{"compound": "cubic InCu4Co", "space_group": "F-43m, no. 216", "system": "(001)-plane biaxial strain: +0.8%", "method": "DFT (PBEsol)", "net magnetic moment μ [μB/atom]": 0.18}
{"compound": "tetragonal Sc2FeSi2", "space_group": "P4/mbm, no. 127", "system": "at the lattice parameters of FeTi2Si2", "method": "DFT (PBEsol)", "average nearest-neighbor distance ⟨d_NN⟩ [Å]": 2.384, "average distance from the Sc site to its 15 nearest neighbors [Å]": 2.846}